First-principles data

Compound	Space group	Case	Theory	Remark	Result
millerite (NiS)	R3m	-	PBE	-	density of states within about 0.4 eV of the Fermi level 0.505 states/eV per atom
A15 Ta3Sn	-	-	WC	doubtful	density of states within about 0.4 eV of the Fermi level 0.926 states/eV per atom
Ta3Nb3HgSn	R3, #146	-	RPBE	-	density of states within about 0.4 eV of the Fermi level 1.175 states/eV per atom
HfZrCN	P3m1, #156	neutral carbon monovacancy, 36-atom supercell	vdW-DF-cx	-	density of states within about 0.4 eV of the Fermi level 0.294 states/eV per atom
VSe2	P-3m1	Sb substituting for Se, under +1.5% of biaxial strain in the (0001) plane, 1 in 16	r2SCAN	-	density of states within about 0.4 eV of the Fermi level 0.519 states/eV per atom; largest spin moment on one atom 1.350 μB
Ti7NbN8	C2/m, #12	neutral nitrogen monovacancy (site 3 of 4), 32-atom supercell	r2SCAN	-	density of states within about 0.4 eV of the Fermi level 0.407 states/eV per atom
rutile IrO2	-	bismuth incorporated on the iridium sublattice, substitution level 1/8	PBE	-	density of states within about 0.4 eV of the Fermi level 0.499 states/eV per atom
HfTiB4	P6/mmm, #191	vanadium incorporated on the titanium sublattice, substitution level 1/4	PBEsol	-	density of states within about 0.4 eV of the Fermi level 0.176 states/eV per atom
CdCoSn2O6	R3, #146	-	revTPSS	-	density of states within about 0.4 eV of the Fermi level 0.035 states/eV per atom; spin polarisation near the Fermi level -74.60 %; largest spin moment on one atom 2.616 μB
Ti2CN	P-3m1, #164	neutral titanium monovacancy (next to 3 C and 3 N), 48-atom supercell	PBEsol	-	density of states within about 0.4 eV of the Fermi level 0.296 states/eV per atom
niccolite (NiAs)	-	neutral nickel monovacancy, 32-atom supercell	PBE	-	density of states within about 0.4 eV of the Fermi level 0.565 states/eV per atom
IrPdGe	P4/nmm, #129	-	LDA	-	density of states within about 0.4 eV of the Fermi level 0.687 states/eV per atom
HfZr4Se10	R-3m, #166	-	PBEsol	-	density of states within about 0.4 eV of the Fermi level 0.345 states/eV per atom
TaS2	R-3m, #166	nitrogen incorporated on the sulfur sublattice (site 2 of 2), substitution level 1/16	PBE+D3(BJ)	-	density of states within about 0.4 eV of the Fermi level 0.395 states/eV per atom
HfZrTaS6	-	neutral sulfur monovacancy (next to 1 Hf and 2 Zr) in a sheet, 27-atom supercell	PBEsol	doubtful	density of states within about 0.4 eV of the Fermi level 0.379 states/eV per atom
PdCuIn4	I422, #97	-	LDA	-	density of states within about 0.4 eV of the Fermi level 0.412 states/eV per atom
Sr2TiTaO6	P4/mmm, #123	-	PBE	-	density of states within about 0.4 eV of the Fermi level 0.216 states/eV per atom
A15 Nb3Ga	Pm-3n	neutral Ga-on-Nb antisite, 32-atom cell	r2SCAN	-	density of states within about 0.4 eV of the Fermi level 0.960 states/eV per atom
ZrPtS2Se2	P3m1, #156	-	r2SCAN+D3(BJ)	-	density of states within about 0.4 eV of the Fermi level 0.074 states/eV per atom
TiMoN2	P-6m2, #187	antimony incorporated on the molybdenum sublattice, dopant: Sb, 11.1%	PBEsol	-	density of states within about 0.4 eV of the Fermi level 0.348 states/eV per atom
Pb2NbTiO6	P4/mmm, #123	-	LDA	-	density of states within about 0.4 eV of the Fermi level 0.240 states/eV per atom
ZrTaNbN3	Cm	-	r2SCAN	-	density of states within about 0.4 eV of the Fermi level 0.319 states/eV per atom
FeB-type TiSi	Pnma, #62	neutral hydrogen interstitial, 32-atom supercell	PBEsol	-	density of states within about 0.4 eV of the Fermi level 0.397 states/eV per atom
HfZrTi2Si4	P-1	In substituting for Si (next to 1 Hf, 2 Si, 4 Ti and 2 Zr), 1 in 16	PBEsol	-	density of states within about 0.4 eV of the Fermi level 0.385 states/eV per atom
SnGe5Si2	P3m1, #156	neutral silicon monovacancy (next to 1 Ge and 3 Sn), 32-atom supercell	PBEsol	-	density of states within about 0.4 eV of the Fermi level 0.179 states/eV per atom
PdTiMoS6	Cm	-	r2SCAN+rVV10	-	density of states within about 0.4 eV of the Fermi level 0.210 states/eV per atom
AuCu3Sn4	P-3m1	-	PBE	-	density of states within about 0.4 eV of the Fermi level 0.329 states/eV per atom
Sr2HfRuO6	I4/m, #87	neutral strontium monovacancy, 30-atom supercell	PBE	doubtful	density of states within about 0.4 eV of the Fermi level 0.550 states/eV per atom; net spin moment of the cell 0.000 μB; largest spin moment on one atom 0.001 μB
ε-HfH2	I4/mmm	neutral N interstitial, 24-atom cell	PBEsol	-	density of states within about 0.4 eV of the Fermi level 0.251 states/eV per atom
Nb2WVO8	P2/m	F substituting for O (next to 1 Nb and 2 V), 12.5% F	PBEsol	doubtful: the cell's symmetry or starting geometry may have kept it from a lower structure	density of states within about 0.4 eV of the Fermi level 0.450 states/eV per atom; spin polarisation near the Fermi level 18.36 %; net spin moment of the cell 1.554 μB; largest spin moment on one atom 1.434 μB
W	-	-	revPBE	-	density of states within about 0.4 eV of the Fermi level 0.463 states/eV per atom
Ti2Nb2C3N	I4/mmm, #139	-	MS2	-	density of states within about 0.4 eV of the Fermi level 0.304 states/eV per atom